Task: estimate the r2SCAN+rVV10 result for a polar o-phase (Pca21) HfO$_{2}$ (100) film with 6 layers of metal ions and vacuum on both sides (polar axis ∥ c, double-sided H$_{2}$O adsorption at 3 per 25 Å² per face) (remark: not checked against measurements).
Answer: E$_{rel}$ w.r.t. monoclinic P21/c bulk and H$_{2}$O(g) at 0 K -105.1 meV per cation and bulk energy difference ΔE, parent phase minus monoclinic (P21/c) phase 44.8 meV per cation